Calculated properties

When neutral antisite strontium on the calcium sublattice (Sr_Ca) in Sr2CaNbO6 (P2_1/c) (40-atom cell, μ_i = μ_i(pure element)) is calculated with r2SCAN+D3(BJ)-ATM, the defect formation energy is 0.80 eV.